Q: What does PBEsol give for CSi2O6 in C222, orthorhombic?
A: The ΔEf is -2.2 eV atom⁻¹.

Q: What does PBEsol give for Al3Te2S in P-3m1?
A: The ΔEf is -0.3 eV atom⁻¹.

Task: estimate the LDA result for Nb2WMoSi8 in Cmm2.
Answer: ΔEf -0.5 eV atom⁻¹

Q: What does PBEsol give for Mg2PbZn3Te6 in P3m1, trigonal?
A: The ΔEf is -0.5 eV atom⁻¹.

Q: What does PBE give for Sm4Fe5Ni3 in P6_3/mmc, hexagonal?
A: The ΔEf is -0.1 eV atom⁻¹.

Task: estimate the PBE result for Sn7ZnSe8 in Cm, monoclinic (remark: doubtful: it includes the strain energy of another functional's geometry).
Answer: ΔEf -0.4 eV atom⁻¹

Task: estimate the optB86b-vdW result for GeTaCSn in Pmm2, orthorhombic (remark: doubtful: it includes the strain energy of another functional's geometry).
Answer: ΔEf 0.6 eV atom⁻¹

Q: What does PBEsol give for TaNbC2 in P3m1, trigonal?
A: The ΔEf is -0.6 eV atom⁻¹.

Q: What does r2SCAN give for HfGeO4 in P-42_1m, tetragonal?
A: The ΔEf is -2.7 eV atom⁻¹.

Q: What does PET-OMAD-S (machine-learned potential) give for TaNbW2 in C2/m (C2/m order with 67% unlike pairs)?
A: The ΔEf is 0.0 eV atom⁻¹.

Q: What does revPBE give for Sn2GePb in I2_12_12_1, orthorhombic?
A: The ΔEf is 0.1 eV atom⁻¹.

Q: What does LDA give for W5SnSi9 in Fmm2, orthorhombic (remark: doubtful: it includes the strain energy of another functional's geometry)?
A: The ΔEf is -0.3 eV atom⁻¹.